Computed values

Sc3RuCu2 (P4/mmm)
functional: DFT-PBEsol
formation energy: -0.40 eV per atom

InAl3P3Sb (Amm2)
functional: SOGGA
formation energy: -0.22 eV per atom